First-principles data

When the recoil ejection of Hf from the surface of rearranged form of bare monoclinic HfO2(001), then modified (O replaced by 2 Cl: 2.8 per nm²) (kick along the outward normal to the Hf atom, which has 4 Hf-O and 2 Hf-Cl bonds to the surface and lies 3.39 Å below the highest atom, 1.06 nm² cell at 0 K, one trajectory after a recoil of 15.22 eV) is calculated with r²SCAN molecular dynamics (remark: may be off, as the trajectory didn't conserve energy well), the ejection angle from the surface normal as the HfCl2O clears the surface is 23 deg, the tangential translational energy of the HfCl2O fragment as it breaks free of the surface is 0.11 eV, the internal kinetic energy E_kin,int of HfCl2O on clearing the surface is 1.84 eV, the slab KE as the HfCl2O fragment clears the surface is 3.28 eV and the largest slab-atom displacement at the moment the ejected HfCl2O comes clear is 1.92 Å.

We ran r²SCAN molecular dynamics on the recoil ejection of Si(CH3) from the surface of amorphous SiO2 with Si-CH3 at a density of 4.1 nm⁻² (kick along the outward normal to the group Si(CH3) as a whole, which has 3 Si-O bonds to the surface and whose Si lies 2.25 Å below the highest atom, 1.45 nm² cell at 0 K, one trajectory after a recoil of 30.63 eV) (remark: a learned potential made the glass) and found that its ejection angle from the surface normal as the SiO clears the surface is 50 deg, its tangential translational energy of the SiO fragment as it breaks free of the surface is 0.69 eV, its internal kinetic energy E_kin,int of SiO on clearing the surface is 1.10 eV, its slab KE as the SiO fragment clears the surface is 2.93 eV and its largest slab-atom displacement at the moment the ejected SiO comes clear is 2.01 Å.